First-principles data

HSE06 hybrid DFT gives VMoGe4 (Cmmm) a density of states within about 0.2 eV of the Fermi level of 0.322 states/eV per atom.
HSE06 hybrid DFT predicts that HfZr2Au (P4/mmm) has a density of states within about 0.2 eV of the Fermi level of 0.558 states/eV per atom and a mean Fermi velocity of 2.898 10⁵ m/s.
HSE06 hybrid DFT predicts that the tantalum tungsten titanium silicide TaWTi₂Si₄ (Pmm2) has a density of states within about 0.2 eV of the Fermi level of 0.328 states/eV per atom.
HSE12 gives AgGa₇ intermetallic (Fm3̄m) a density of states within about 0.2 eV of the Fermi level of 0.254 states/eV per atom.
SCAN predicts that Sc₃NiGa₂Al₃ intermetallic (P6̄2m) has a density of states within about 0.2 eV of the Fermi level of 0.284 states/eV per atom.
r2SCAN meta-GGA gives LiAgZn2 (Fm-3m) a density of states within about 0.2 eV of the Fermi level of 0.246 states/eV per atom, a mean Fermi velocity of 13.10 10⁵ m/s, a Drude plasma energy (mean over directions) of 8.758 eV and a resistivity times mean free path, ρλ (mean over directions) of 8.599 10⁻¹⁶ Ω m².
DFT (PBEsol) predicts that the tin lead silicide Sn₂PbSi (P3m1) (at 3 GPa) has a density of states within about 0.2 eV of the Fermi level of 0.193 states/eV per atom.
DFT (PBEsol) predicts that LaCoSi (I41md) (on the lattice of LaPdSi) has a density of states within about 0.2 eV of the Fermi level of 1.143 states/eV per atom.
optB88-vdW gives cobalt monosilicide (Pnma) a density of states within about 0.2 eV of the Fermi level of 0.584 states/eV per atom.
DFT (PBEsol) predicts that SbAl3BAs5 (R3m) has a density of states within about 0.2 eV of the Fermi level of 0.320 states/eV per atom.
r²SCAN+rVV10 gives LuCu₄Au intermetallic (F4̄3m) a density of states within about 0.2 eV of the Fermi level of 0.541 states/eV per atom.
HSE06 hybrid DFT predicts that Co₃FeCa₂Si₂P₂ (C2) ((001) in-plane biaxial strain of -1.2%) has a density of states within about 0.2 eV of the Fermi level of 0.232 states/eV per atom, an energy relative to the unstrained cell of 3.888 meV/atom and a mean in-plane stress, positive in tension of -3.751 GPa.
DFT (PBEsol) gives HfAuCuZn (F-43m) a density of states within about 0.2 eV of the Fermi level of 0.356 states/eV per atom, a mean Fermi velocity of 5.984 10⁵ m/s, a shear modulus (Hill average) of 24.36 GPa, a Young's modulus (Hill average) of 69.38 GPa, an elastic constant C11 of 161.9 GPa and an elastic constant C12 of 146.9 GPa.
DFT (PBEsol) predicts that tungsten tetraboride (P6₃/mmc) has a density of states within about 0.2 eV of the Fermi level of 0.106 states/eV per atom.
r²SCAN+SOC gives CoNiGa₂ intermetallic (P4/mmm) a density of states within about 0.2 eV of the Fermi level of 0.273 states/eV per atom, a largest spin moment on one atom of 1.073 μB and a largest orbital moment on one atom, in size of 0.040 μB.
r²SCAN+rVV10 gives the titanium zinc boride TiZnB (P3̄m1) a density of states within about 0.2 eV of the Fermi level of 0.320 states/eV per atom.
DFT (PBEsol) gives the neodymium lead nitride Nd₃PbN (Pm3̄m) a density of states within about 0.2 eV of the Fermi level of 5.287 states/eV per atom, a spin polarisation near the Fermi level of 98.06 % and a largest spin moment on one atom of 3.190 μB.
DFT-LDA predicts that WMoIrPt intermetallic (Pmmm) has a density of states within about 0.2 eV of the Fermi level of 0.606 states/eV per atom and a mean Fermi velocity of 4.924 10⁵ m/s.
TM gives the zirconium niobium molybdenum nitride ZrNbMo₂N₄ (Pmm2) a density of states within about 0.2 eV of the Fermi level of 0.283 states/eV per atom.
HSE06+D3(BJ) gives ZrHfSe₂Te₂ (P3̄m1) a density of states within about 0.2 eV of the Fermi level of 0.176 states/eV per atom, a shear modulus (Hill average) of 29.82 GPa, a Young's modulus (Hill average) of 71.09 GPa, an elastic constant C11 of 99.46 GPa, an elastic constant C12 of 16.57 GPa and an elastic constant C13 of 14.36 GPa.
HSE06 hybrid DFT gives CaRhGeSi2 (I4mm) (on the lattice of SrRhGeSi2) a density of states within about 0.2 eV of the Fermi level of 0.304 states/eV per atom.
r²SCAN+SOC predicts that RuPt intermetallic (P4/mmm) has a density of states within about 0.2 eV of the Fermi level of 1.357 states/eV per atom.
HSE06 hybrid DFT gives Mo₂Al₃ intermetallic (Fdd2) (with the lattice vectors of Nb₂Al₃) a density of states within about 0.2 eV of the Fermi level of 0.507 states/eV per atom.
WC gives the hafnium titanium silicide HfTiSi (P4/nmm) a density of states within about 0.2 eV of the Fermi level of 0.802 states/eV per atom.
HSE06 hybrid DFT gives Hf₂Ru intermetallic (I4/mmm) a density of states within about 0.2 eV of the Fermi level of 0.727 states/eV per atom and a mean Fermi velocity of 4.355 10⁵ m/s.
DFT (PBEsol) gives Sn₂GeSi (Fmm2) ((100) in-plane biaxial strain of -1%) a density of states within about 0.2 eV of the Fermi level of 0.120 states/eV per atom, an energy relative to the unstrained cell of 1.318 meV/atom and a mean in-plane stress, positive in tension of -0.740 GPa.
vdW-DF-cx gives BaRh₂Sn₂ intermetallic (I4/mmm) a density of states within about 0.2 eV of the Fermi level of 0.487 states/eV per atom.
LDA (VWN) gives hexagonal Mn₃Ge (P6₃/mmc) ((0001) in-plane biaxial strain of +0.8%) a density of states within about 0.2 eV of the Fermi level of 1.417 states/eV per atom, a spin polarisation near the Fermi level of -6.46 % and a largest spin moment on one atom of 2.785 μB. As measured, unstrained Mn3Ge (D0_19, P63/mmc) has an ordered moment of 2.4 μB (for Mn, 77 K, composition Mn3.4Ge).
r²SCAN-L gives W₂SiGe (Cmmm) (with the lattice vectors of Ti₂SiGe) a density of states within about 0.2 eV of the Fermi level of 0.796 states/eV per atom and a mean Fermi velocity of 5.236 10⁵ m/s.
DFT-LDA gives VIr₅ intermetallic (P4/mmm) a density of states within about 0.2 eV of the Fermi level of 0.885 states/eV per atom.
OFR2 predicts that Ru₃Ir intermetallic (Pmm2) (with the lattice vectors of Ru₃Ni) has a density of states within about 0.2 eV of the Fermi level of 0.730 states/eV per atom and a mean Fermi velocity of 6.296 10⁵ m/s.
rev-vdW-DF2 gives the tin cadmium sulfide SnCdS₂ (P4/mmm) a density of states within about 0.2 eV of the Fermi level of 0.182 states/eV per atom and a mean Fermi velocity of 6.867 10⁵ m/s.